1. tetragonal CsTi2NTe2 [P4/mmm]: r2SCAN+rVV10 volumetric mass density 5.54 g/cm³, cohesive energy E_c 4.69 eV per atom, density of states at the Fermi level 0.08 per eV per atom
2. monoclinic MgCdSn2P4 [Pc]: r²SCAN volumetric mass density 4.09 g/cm³, E_compound − E_competing phases 3 meV per atom, cohesive energy E_c 3.15 eV per atom